At the QSGW with the vertex level, Ir2BaP2 (space group P3221, No. 154) shows a fundamental gap from vertex-corrected quasiparticle self-consistent GW of 0.39 eV and an E_g^dir (QSGW + vertex) of 0.42 eV.